Simulation summary

## unsupported (110) nanosheet comprising 6 cationic layers of t-Hf0.5Zr0.5O2 (P42/nmc), indexed on a 3.6 × 3.6 × 5.2 Å cell, Hf and Zr in alternate planes, in-plane lattice relaxed, with areas as cut, bare
one-shot HSE06 on r2SCAN+rVV10 orbitals and geometries results
remark: not checked against measurements; the k-mesh can miss a band edge
ionization energy averaged over both surfaces: 8.43 eV
mean electron affinity of the two faces: 3.25 eV
calculated energy band gap (counting any surface states): 5.2 eV

## bcc Mo Σ9(114)[1-10] STGB (interstitial N at the boundary), 0.21 nm² of boundary per N atom, tensile test along the boundary normal at T = 0 K, in-plane lattice constants held fixed, 36-site bicrystal, shortest in-plane dimension 4.5 Å, boundary separation 14 Å
GGA-PBEsol results
remark: not checked against measurements; too small to tell from the scatter between runs
ideal tensile strength change vs. pristine GB: 0.3 %

## Σ37 (750)[001] symmetric tilt grain boundary in bcc Nb
r²SCAN results
remark: this method missed its lab check
grain boundary energy per unit area: 0.802 J m⁻²
area-normalised excess volume: 0.15 Å

## gas-phase ion-pair formation e⁻ + BCl3(thf) → BCl3⁻ + THF⁺ + e⁻, thf: tetrahydrofuran
r2SCAN-D4//ωB97X-D3(BJ) results
remark: not checked against measurements
Eth (thermochemical, 0 K): 8.95 eV

## gas-phase dissociative ionization e⁻ + AsMe2(SMe) → AsMe2⁺ + SMe + 2 e⁻
PBE0-D3(BJ)//ωB97X-D3(BJ) results
remark: not checked against measurements
Eth (thermochemical, 0 K): 10.45 eV

## perovskite compound SrTiO3, (111) film clamped to the lattice of LaNiO3, space group C2/m, pseudocubic axes a ≤ b ≤ c
r2SCAN+rVV10 results
remark: this method missed its lab check; r2SCAN+rVV10 missed a lab check of how strain shifts anatase's soft mode; omits the quantum motion that keeps real SrTiO3 non-polar
soft-mode frequency along the a axis: 84 cm-1
soft-mode frequency along the b axis: 84 cm-1
c-axis soft-mode frequency: 84 cm-1
fraction of the a-axis ionic permittivity due to the soft mode: 0.58
soft-mode fraction of the ionic dielectric constant along b: 0.50
fractional soft-mode contribution to ε_ion along c: 0.50

## β-Ga2O3 (C2/m), calcium dopant on a gallium site (Ca(Ga)), octahedral Ga site, -1 charge state, free-carrier scattering neglected, directionally averaged
r2SCAN + T-matrix and Boltzmann transport results
remark: this method missed its lab check on dopants that give free carriers; the defect's scattering is probably a little low
kL (300 K, defect conc. 1e17 cm⁻³): 18.7 W m-1 K-1
lattice thermal conductivity at 300 K for a defect concentration of 1 × 10¹⁸ cm⁻³: 18.7 W m-1 K-1
lattice thermal conductivity at 300 K for a defect concentration of 1 × 10¹⁹ cm⁻³: 18.5 W m-1 K-1
kph (300 K, defect conc. 1e20 cm⁻³): 16.6 W m-1 K-1
kL (300 K, defect conc. 1e21 cm⁻³): 10.5 W m-1 K-1

## amorphous SiOCN with 11% H (modelled as Si40O40N18C10H14), one H2 molecule
r2SCAN on r2SCAN+rVV10 geometries results
remark: not checked against measurements; the glass is a bond-switching model
dissolution energy at the most favourable site (referenced to the free gas, negative for binding, 5-cell median): -0.05 eV

## the gas-phase reaction ZnF2 + H2S → ZnF(SH) + HF
ωB97M-V//PBE0-D3(BJ) results
remark: not checked against measurements
ΔH_rxn at 298 K: -33.1 kJ mol⁻¹
reaction Gibbs free energy at 298 K and 1 bar: -36 kJ mol⁻¹
reaction Gibbs free energy at 500 K and 1 bar: -38 kJ mol⁻¹
reaction Gibbs free energy at 700 K and 1 bar: -40 kJ mol⁻¹

## a-InGaO (In:Ga = 1:2), O atom (bonded to 2 In and 2 Ga; 3.73 Å from the defect) at interstitial H (charge +1; as a hydroxyl; nearest metals Ga at 2.4 Å, Ga at 2.4 Å, Ga at 2.7 Å, Ga at 2.8 Å and Ga at 3.0 Å)
HSE06 on r2SCAN geometries results
remark: such values missed their lab check; a learned potential made the glass; includes a lasting rearrangement of the glass
¹⁷O quadrupole coupling C_Q (eQV_zz/h): 3.75 MHz

## fluorine-terminated m-HfO2(-111) with a F surface density of 18.3 nm⁻², reaction Hf(CH3CN)2* + 4 F* → Hf vacancy + HfF4(CH3CN)2(g) at a top Hf atom (originally bonded to already come out onto the surface, 6.3 Å from its site, and has 6 F), after surface restructuring, in a cell of 1.31 nm²
ωB97M-V//r2SCAN+rVV10 results
remark: not checked against measurements; the surface has many rebuilt forms, and lower ones may exist; the surface is metastable, as it has a lower form
ΔE_des of the etch product: 4.54 eV

## RuAl (Pm-3m), free-standing 1.05 nm thick (110) film, 5 atomic layers, with 7.9 Cl atoms/nm² adsorbed in an ordered layer on the top face, 300 K, current along [001]
r²SCAN results
remark: not checked against measurements; magnetic here, unlike the bulk, perhaps spuriously; functionals differ widely on its moments; the adsorbed atoms are so close that they probably repel and overlap
ballistic conductance per unit width: 15.1 G₀/nm
Sharvin conductance per unit area: 1.11 ×10¹⁵ S/m²
ballistic conductance per unit area relative to bulk: 0.873
conductivity ratio σ/σ_bulk assuming equal, constant relaxation times: 0.648
majority-spin ballistic conductance fraction G_maj/(G_maj + G_min): 46 %
ballistic conductance normalized to the clean-film value in the same crystallographic direction: 0.983

## gas-phase dissociative electron attachment e⁻ + Cu(OH)(Me-amd) → Cu(Me-amd)⁻ (rearranged) + OH, Me-amd: N,N'-dimethylacetamidinato
B2GP-PLYP-D3(BJ)//ωB97X-D3(BJ) results
remark: not checked against measurements; the double hybrid and the other functionals disagree
Eth (thermochemical, 0 K): 1.75 eV

## reaction of adsorbed Al(N(CH3)2)3 with adsorbed RhCl3 to give adsorbed Al(N(CH3)2)3Cl and RhCl2 on the Al/Rh-terminated (110) surface of RhAl
harmonic transition-state theory on rev-vdW-DF2 results
remark: this method missed its lab check on barriers; only an estimate, as no saddle converged
log10 of the forward reaction rate per site in s⁻¹ at unit coverages and 200 °C: 7.6
log10 of the forward reaction rate per site in s⁻¹ at unit coverages and 300 °C: 8.3
log10 of the forward reaction rate per site in s⁻¹ at unit coverages and 400 °C: 8.8
300 °C reverse rate constant per site at unit coverages, log10(k/s⁻¹): 4.5

## Si2H6* → SiH3SiH2* + H* on the Sc/Si-terminated ScSi(010) surface (lattice constants c < a < b)
rev-vdW-DF2 results
breaking Si-H bond distance at the TS: 2.04 Å
ν_imag of the transition state (magnitude, slab frozen): 324 cm-1
q_Bader(ads) at the TS: -1.28 e
E_ZPE(TS) − E_ZPE(IS): -0.06 eV

## pyrrole adsorbed on bare cubic TaN(100), distorted, associative (non-dissociative) adsorption at 0.65 nm⁻²
vdW-DF2 results
remark: the thin slab distorts; the surface is metastable, as it has a lower form
shortest bond from adsorbate C to surface Ta: 2.35 Å